1. ScFe4P2 [P4_2/mnm]: DFT-PBE E_f -0.72 eV per atom
2. TaNiOs2 [C2/m]: DFT (r2SCAN) E_f -0.24 eV per atom
3. NaLiTe [F-43m]: r2SCAN+rVV10 E_f -1.09 eV per atom
4. Sc3FeAl3Si2 [P-62m], no spin: DFT (r2SCAN) E_f -0.64 eV per atom
5. C4S6 [P2_1/c]: r2SCAN+D4 E_f 0.32 eV per atom
6. Cs3CdCl5 [I4/mcm]: DFT-PBE E_f -1.76 eV per atom
7. silver aluminate [P6_3/mmc]: DFT-PBE E_f -1.94 eV per atom
8. bismuth niobate [Cmc2_1]: r2SCAN+rVV10 E_f -2.33 eV per atom
9. W3Se4 [R-3]: r2SCAN+D4 E_f -0.38 eV per atom
10. Hf5Ir3C [P63/mcm]: DFT (r2SCAN) E_f -0.90 eV per atom
11. spinel ZnV2O4: DFT (r2SCAN) E_f -2.39 eV per atom
12. ordered RhI2.5Cl0.5 [Cc]: r2SCAN+rVV10 E_f -0.44 eV per atom
13. NaZnAl [Imma]: DFT (r2SCAN) E_f -0.02 eV per atom
14. Ti6Nb2N [P-3m1]: DFT (r2SCAN) E_f -0.41 eV per atom
15. Cs2K2PdPt [P-6m2]: DFT (r2SCAN) E_f 0.02 eV per atom
16. MnAg7O2 [C2/m]: DFT (r2SCAN) E_f -0.57 eV per atom